DFT results

Calculations on a (010)-oriented Ag1 Ga1 Te2 surface (P2_1/c, no. 14) (film thickness 4.1 Å) with r²SCAN yield a CBM depth below vacuum of 3.47 eV.

Calculations on neutral antisite S on the Se sublattice (S_Se) in a sheet of S1 Se1 Sn1 (24-atom host supercell) with HSE yield a CBM depth below vacuum of 5.02 eV.

Calculations on a (001)-oriented Be1 I3 Rb1 surface (C2/m, no. 12) (film thickness 6.0 Å) with HSE yield a CBM depth below vacuum of 1.47 eV.

With HISS, we obtain for a (110)-oriented As3 Ga2 In1 surface (C222_1, no. 20) (film thickness 5.5 Å) a CBM depth below vacuum of 3.31 eV.

With HSE03, we obtain for a (100)-oriented Cd4 Mg1 O5 surface (I-4, no. 82) (film thickness 7.8 Å) a CBM depth below vacuum of 5.09 eV.

Calculations on a (010)-oriented Ag2 Ge1 K2 Se4 surface (Fddd, no. 70) (film thickness 6.8 Å) with GGA-PBEsol yield a CBM depth below vacuum of 3.29 eV.

Calculations on a (100)-oriented In6 P1 Sb5 surface (C2, no. 5) (film thickness 6.8 Å) with MS-PBEl yield a CBM depth below vacuum of 4.31 eV.

Calculations on a (11-20)-oriented film of Br6 Cd1 In1 Tl1 (thickness ~10 Å, Cl replacing the outermost Br atoms) with GGA-PBEsol yield a CBM depth below vacuum of 4.16 eV.

Calculations on a (001)-oriented La1 O4 V1 surface (I4_1/a, no. 88) (film thickness 11.9 Å) with r2SCAN+SOC yield a CBM depth below vacuum of 3.66 eV.

With GGA-PBEsol, we obtain for a (110)-oriented S1 Sc1 Se1 surface (C2/m, no. 12) (film thickness 14.5 Å) a CBM depth below vacuum of 3.87 eV.

With GGA-PBEsol, we obtain for a (010)-oriented Hf1 O4 Zn2 surface (Pbam, no. 55) (film thickness 14.4 Å) a CBM depth below vacuum of 3.33 eV.

With r²SCAN, we obtain for the (11-20) surface of CaZnOS (P63mc) (5.6 Å film) a CBM depth below vacuum of 2.16 eV.

With GGA-PBEsol, we obtain for a (10-10)-oriented film of Cd3 Mg1 S6 Zn2 (t_film ≈ 12 Å, surface ∥ parent {11-20}_hex, Se replacing the outermost S) a CBM depth below vacuum of 4.04 eV.

With GGA-PBEsol, we obtain for a (11-20)-oriented Hg3 Mg1 S3 Se1 surface (R3m, no. 160) (film thickness 6.3 Å) a CBM depth below vacuum of 4.38 eV.

With GGA-PBEsol, we obtain for a (110)-oriented Cs2 F6 Fe1 Rb1 surface (Fm-3m, no. 225) (film thickness 9.7 Å) a CBM depth below vacuum of 3.99 eV.

Calculations on an isolated sheet of Ga3 S1 Se1 Te1 (Cm, no. 8) (2L) with HSE06+D3 (remark: doubtful) yield a CBM depth below vacuum of 3.39 eV.

With rVV10, we obtain for an isolated sheet of S2 Sb4 Se1 Te3 (Cm, no. 8) (2L) (remark: doubtful) a CBM depth below vacuum of 5.88 eV.

With DFT-LDA, we obtain for an isolated sheet of Sc1 Se3 Si1 (R-3, no. 148) (2L) a CBM depth below vacuum of 5.13 eV.

With r²SCAN, we obtain for the (010) surface of Sn2BiSbTe5 (Cm) (9.3 Å film) a CBM depth below vacuum of 4.39 eV.

With HSE, we obtain for a (100)-oriented Li2 O3 Zr1 surface (Cmmm, no. 65) (film thickness 10.5 Å) a CBM depth below vacuum of 1.74 eV.

With rVV10, we obtain for a sheet of InSbSe3 (Cmc21) (2 layers) a CBM depth below vacuum of 5.14 eV.

Calculations on a (001)-oriented Cu2 Hf1 S2 Se1 surface (C2/m, no. 12) (film thickness 6.6 Å) with r2SCAN+rVV10 yield a CBM depth below vacuum of 3.66 eV.

With HSE, we obtain for the (110) surface of BeCdO2 (I-42d) (6.5 Å film) a CBM depth below vacuum of 3.46 eV.

With PBEsol+D3, we obtain for a (110)-oriented F2 O3 Sr4 surface (C2/m, no. 12) (film thickness 10.2 Å) a CBM depth below vacuum of 0.71 eV.